Simulation summary

1. MgAg4Al2 (space group R-3m): DFT (r2SCAN) formation energy -0.04 eV per atom
2. tetragonal MgSc5Ni4(110) surface (space group P4/mmm), slab thickness = 6.7 Å: DFT (PBEsol) surface energy 1.38 J/m²
3. monoclinic RbInBr2 (space group C2/c): MACE-MPA-0 (machine-learned potential) (remark: doubtful: it relaxed to a cell whose proportions differ from the given one's by over 8%) shear modulus (Hill average) 4.31 GPa, Young's modulus (Hill average) 11.24 GPa, highest zone-centre vibration of the computed cell 92.74 cm⁻¹, Poisson's ratio (Hill average) 0.305, longitudinal speed of sound in a polycrystal 2.080 km/s, transverse speed of sound in a polycrystal 1.102 km/s
4. rhombohedral Y2Rh3Cu (space group R-3m), neutral vacant Cu site, vs. pure elements, 24 atoms/cell: vdW-DF2 (remark: doubtful: it includes the strain energy of another functional's geometry) formation energy 0.98 eV
5. monoclinic V2CdBr6 (space group C2/m), nanosheet, 2-layer-thick film: DFT (LDA) (remark: not the ground state) electron affinity 3.99 eV
6. monoclinic NaAuI3(100) surface (space group C2/m), slab thickness = 11.0 Å: DFT (PBEsol) electron affinity 4.99 eV
7. InCu3O2 (space group Cmce), (110) surface, 6.9 Å film: vdW-DF-cx ionization potential 4.65 eV
8. rhombohedral Co2Al3(10-11) surface (space group R-3m), slab thickness = 4.7 Å: hybrid DFT (HSE06) net magnetic moment 0.63 μB per atom
9. orthorhombic HfSi2C3(100) surface (space group Imm2), slab thickness = 8.0 Å: hybrid DFT (HSE06) computed band gap 1.57 eV
10. GaBSi4P2 (space group I-4): DFT (PBEsol) bulk modulus 101 GPa
11. Li4Ba2SrCaBi4 (space group C2/m): hybrid DFT (HSE06) bulk modulus 31 GPa
12. BaSr2Ag6 (space group P6/mmm), Zn substituting for Ag, 1 in 18: optPBE-vdW density of states within about 0.4 eV of the Fermi level 0.432 states/eV per atom